| Crystal | Space group | Case | Theory | Theoretical band gap [eV] |
|---|---|---|---|---|
| CdCu2SiSe2Te2 | C2 | - | HSE06 hybrid DFT | 1.4 |
| Ga4BP5 | I-4 | lattice parameters set to Ga4BAs5 values | HISS | 2.5 |